Simulation summary

compound  system  theory  Hirshfeld charge on each CH group [e]  Hirshfeld charge on the CH2 group [e]
gaseous CpH  name: cyclopentadiene  ωB97X-D3(BJ)  -0.01  0.05